Calculated properties

trigonal Co₂Ga₂Ge in No. 164 was studied in r²SCAN, where its density equals 8.25 g/cm³, its energy above competing phases equals 16 meV/atom, its cohesive energy equals 3.95 eV/atom and its states at Fermi level equals 0.61 per eV per atom. Within r²SCAN, monoclinic ScAl₃N₄ in No. 8 is found to have a density of 3.33 g/cm³, an energy above competing phases of 157 meV/atom and a cohesive energy of 5.86 eV/atom.